First-principles data

Formula, Symmetry, System, Theory, Result
Ru (ruthenium), P6_3/mmc, "interstitial O paired with Al substituting for Ru, 96-site supercell, 1.72 Å apart, sharing no host neighbours, O beside 3 Ru", r2SCAN meta-GGA, change in relaxation volume upon pair formation -2.1 Å3; maximum host-atom displacement 0.18 angstrom; Bader charge on Al 2.13 e; nearest Al–Ru separation 2.44 angstrom; displacement of Al from the ideal lattice site 0.39 angstrom; Bader charge on O -1.18 e
Mo, Im-3m, "B-C pair (interstitial B and interstitial C), 108-site supercell, 2.87 Å apart, sharing 2 host neighbours, B beside 6 Mo, C beside 6 Mo", r2SCAN meta-GGA, change in relaxation volume upon pair formation -0.8 Å3; maximum host-atom displacement 0.46 angstrom; Bader charge on B -0.97 e; nearest B–Mo separation 2.00 angstrom; Bader charge on C -1.46 e; nearest C–Mo separation 1.97 angstrom